DFT results

Zn–AlP(001) interface; r²SCAN with HSE06 band edges (remark: this method failed a lab check: a barrier's change between two contacts on one III–V crystal; this method failed a lab check: a barrier's change between two nitrides or other such compounds on Si or Ge); electron barrier 0.809 eV; hole barrier 1.45 eV
NbSe3(001) on top of AlSb(110); r²SCAN+rVV10; shortest distance across 2.43 Å; interface dipole 0.192 eV
V3B2(100)/La4Ti3O12(01-12) contact; r²SCAN+rVV10 with HSE06 band edges (remark: this method failed a lab check: a barrier's change between two metals on one substrate); electron barrier 0.532 eV; hole barrier 3.96 eV
Ca2Sn(001)/RbSmSe2(11-20) heterojunction; r²SCAN+rVV10 with HSE06 band edges (remark: 4f levels left out); valence offset (film less substrate) 2.63 eV; conduction offset (film less substrate) 0.494 eV
Ge/Ge0.84375Si0.15625 heterostructure grown on Ge(110); HSE06 + spin-orbit coupling; electron barrier from the first layer into the second -0.0404 eV; hole barrier from the first layer into the second 0.109 eV; calculated first layer's gap 0.716 eV; calculated second layer's gap 0.785 eV
MoSi2(110) on top of In6S7(001); r²SCAN+rVV10 (remark: this method failed a lab check: work of separation); work of separation 1.02 J/m²
BaAl2O4(0001) on top of MgMoN2(0001); r²SCAN+rVV10; work of separation 3.82 J/m²; shortest distance across 2.02 Å; interface dipole -1.05 eV
P63mc MgTe(11-20) on P-31m PbSb2O6(10-12); r²SCAN+rVV10 with HSE06 band edges; valence offset (film less substrate) 1.64 eV; conduction offset (film less substrate) 1.54 eV
Ca2Sn(001)/Sr2Si(001) heterojunction, lattice match 2; r²SCAN+rVV10 with HSE06 band edges; valence offset (film less substrate) 0.552 eV; conduction offset (film less substrate) 0.140 eV
AgAlTe2(101) on top of MnTe(11-20); r²SCAN+rVV10; work of separation 0.472 J/m²; shortest distance across 2.83 Å; interface dipole -0.0878 eV
Rb2PbCl6(111)/Cu2MgSiS4(010) heterojunction; r²SCAN+rVV10 with HSE06 band edges; valence offset (film less substrate) -1.41 eV; conduction offset (film less substrate) -2.24 eV
NiSi(001) on top of CaO(100); r²SCAN+rVV10 (remark: this method failed a lab check: work of separation); work of separation 1.36 J/m²
SrPd2(111)/WSe2(0001) contact; r²SCAN+rVV10 with HSE06 band edges (remark: this method failed a lab check: a barrier's change between two metals on one substrate); electron barrier 0.342 eV; hole barrier 1.07 eV
In0.125Al0.8125Ga0.0625N/GaN heterostructure grown on GaN(0001); HSE06 + spin-orbit coupling; electron barrier from the first layer into the second -0.566 eV; calculated first layer's gap 4.22 eV; calculated second layer's gap 3.22 eV
Li2Cu3 [P-1, no. 2]; r2SCAN meta-GGA; formation energy -0.02 eV per atom
AgTi/a-ZrO2 interface; r2SCAN meta-GGA (remark: a learned potential made the glass); work function of the parted electrode 3.68 eV; unrelaxed work of separation 2.62 J/m²
GaSe/MoSTe van der Waals heterostructure; r²SCAN+rVV10 with HSE06 band edges (remark: this method failed a lab check: barrier for holes); hole barrier from the lower sheet into the upper 1.55 eV
I4/mcm CoSn2(100) on Fd-3m ZrMo2(111), fit 2; r²SCAN+rVV10; work of separation 3.35 J/m²; shortest distance across 2.72 Å; contact potential 1.47 eV
Fm-3m SrO(100) on P42/nmc HfO2(001), fit 2; r²SCAN+rVV10 with HSE06 band edges; valence offset (film less substrate) 2.65 eV; conduction offset (film less substrate) 1.12 eV
P42/mnm TiO2(110) on I4/mmm Pr2O2Te(101); r²SCAN+rVV10 with HSE06 band edges (remark: 4f levels left out); valence offset (film less substrate) -3.00 eV; conduction offset (film less substrate) -1.88 eV
CsS(101)/CuScS2(11-20) heterojunction; r²SCAN+rVV10 with HSE06 band edges; valence offset (film less substrate) -1.17 eV; conduction offset (film less substrate) -0.316 eV
GaAs/MgSe heterostructure grown on In0.32Ga0.68As(110); HSE06 + spin-orbit coupling; hole barrier from the first layer into the second 1.89 eV; calculated first layer's gap 0.841 eV; calculated second layer's gap 3.50 eV
ZrSiO4(101) covered by Os(0001); r²SCAN+rVV10 with HSE06 band edges; electron barrier 3.30 eV
In0.5625Ga0.4375As0.25P0.75/Al0.25In0.75As heterostructure grown on InP(001); HSE06 + spin-orbit coupling; electron barrier from the first layer into the second -0.156 eV; hole barrier from the first layer into the second -0.144 eV; calculated first layer's gap 1.18 eV; calculated second layer's gap 0.878 eV
YCuS2(100) on top of Si(100), lattice match 3; r²SCAN+rVV10; shortest distance across 2.15 Å; interface dipole -0.310 eV
monolayer PdS2 on W(111); r²SCAN+rVV10 with HSE06 band edges (remark: the sheet didn't stay whole; this method failed a lab check: a barrier's change between two contacts, against spectra); electron barrier 1.19 eV; hole barrier 1.05 eV
InGaP2(001) [zincblende (100)] on top of hexagonal ZnS(10-10) [4H polytype]; r²SCAN+rVV10; work of separation 0.664 J/m²; shortest distance across 2.34 Å; interface dipole -0.485 eV
BiOBr(001) on top of Cu2ZnSnS4(100); r²SCAN+rVV10; work of separation 0.201 J/m²
HfSe2 on Mo0.25W0.75Te2; r²SCAN+rVV10 (remark: unreliable, as it has next to no gap); binding energy 15.6 meV/Å²; spacing 3.65 Å; interface dipole 0.137 eV
YSb(100) on top of BaAgP(10-10); r²SCAN+rVV10 (remark: this method failed a lab check: work of separation); work of separation 1.10 J/m²
ScSe(100) on top of Sr2PdO3(101); r²SCAN+rVV10 (remark: this method failed a lab check: work of separation); work of separation 1.16 J/m²
Ti6InSb [Pm-3, no. 200]; r2SCAN meta-GGA; formation energy -0.32 eV per atom